Calculated properties

Crystal, Symmetry, System, Theory, Remark, Result
rubidium potassium cobalt hydride Rb₂KCoH₆, No. 225, "neutral H self-interstitial, 40-atom cell, from the pure elements", r2SCAN, -, formation energy E_f 1.60 eV
Y2OS2, P21/c, "I substituting for S (5-fold site), 1 in 16", r2SCAN, -, total spin magnetic moment of the cell 0.999 μ_B; largest atomic spin magnetic moment 0.050 μ_B
sodium hafnium vanadium fluoride NaHf₂VF₁₁, No. 12, "neutral F vacancy (site 1 of 5), 30-atom cell", HSE06, -, theoretical largest Eg near the Fermi energy 5.303 eV; theoretical HOMO-LUMO energy gap ΔEHL 2.067 eV; total spin magnetic moment of the cell 7 μ_B; largest atomic spin magnetic moment 2.457 μ_B
magnesium scandium tin nitride MgScSnN₃, No. 9, -, DD-RSH-CAM, -, theoretical largest Eg near the Fermi energy 3.863 eV; theoretical HOMO-LUMO energy gap ΔEHL 3.863 eV
LaScCu₂Ni₂ intermetallic, No. 164, -, PBEsol, -, DOS near EF (about ±0.4 eV) 0.658 states/eV per atom; mixing energy relative to LaScCu₄ and LaScNi₄ in the P6/mmm structure -7.965 meV per atom
NbMnPd₁₄ intermetallic, No. 123, -, PBEsol+DMFT, -, maximum PM-phase persistent d-shell moment 3.863 μ_B; max. instantaneous d moment 3.953 μ_B
MgLiCuSiSTe₃, No. 1, -, PBEsol, -, "longitudinal sound velocity vl (polycrystalline) 3.921 km s⁻¹; speed of sound (shear waves, polycrystal) 1.970 km s⁻¹; Debye temperature from elastic constants 222.9 K"
Hg₃S₂Te, No. 9, "(010) facet, 19.4 Å film", HSEsol, -, theoretical VBM–CBM gap 0.66 eV
tantalum aluminum oxide Ta₂AlO₆, No. 136, "(100) facet, 9.3 Å film", TASK, -, E_vac − E_CBM 3.34 eV
titanium palladium antimonide TiPd₅Sb, No. 123, "neutral Ti vacancy, 28-atom cell, from the pure elements", r2SCAN+D3(BJ), doubtful: it includes the strain energy of another functional's geometry, formation energy E_f 2.67 eV
YZr₄Ru₅ intermetallic, No. 123, "substitutional Sc on the Y site, 1 in 4", r2SCAN+D3(BJ), -, DOS near EF (about ±0.4 eV) 0.282 states/eV per atom
HfV2O6, C2/m, -, HSE06, -, net magnetic moment μ 0.22 μ_B/atom